Calculated properties

| crystal | space group | case | method | result |
|---|---|---|---|---|
| LaBr2F | P6_3/mmc, no. 194 | - | r2SCAN | total magnetic moment per atom 0.00 μB per atom |
| Cu3Au-type Pd3Pb | - | (110) slab | r2SCAN | electron work function 4.29 eV |
| SnGeO4 | P2/c | - | derived from HSE06, and from the study of self-trapping (r2SCAN, with the carrier's self-interaction removed), with any spin-orbit correction | computed Eg (incl. any SOC shift) − STH level depth 1.85 eV |
| Ru2Pt | I4/mmm, no. 139 | - | r2SCAN+rVV10 | modulus of elasticity in shear 186 GPa; tensile modulus 466 GPa |